Calculations on YCo2Al2 (space group I4/mmm, no. 139) with DFT (r2SCAN) yield a bulk modulus of 126 GPa. Calculations on CdHgZn2S4 (space group Ama2, no. 40) with DFT (r2SCAN) yield a computed energy band gap of 1.38 eV.